- AgCsH2I4 (I222, no. 23): r2SCAN+rVV10 average volume per atom 35.4 Å³/atom